DFT (PBE) run on GeSiTi (010) surface (C2/c, No. 15), t_film = 8.4 Å finished: WF = 4.44 eV
r2SCAN meta-GGA run on Ge2LaNi2 (100) surface (I4/mmm, No. 139), t_film = 8.3 Å finished: WF = 3.94 eV
DFT-LDA run on NbPdY (110) surface (I4mm, No. 107), t_film = 11.4 Å finished: WF = 3.79 eV
DFT-LDA run on GeSiC2 (R3m), (11-20) surface, 9.5 Å film finished: WF = 4.89 eV